formula	theory	remark	bond dissociation energy at 0 K [eV]
dissociation of RhOF into RhO and F in the gas phase	PBE0-D3(BJ)//ωB97X-D3(BJ)	not checked against measurements	4.00
the gas-phase dissociation ZnMePh → ZnMe + Ph	B2GP-PLYP-D3(BJ)//ωB97X-D3(BJ)	not checked against measurements	3.59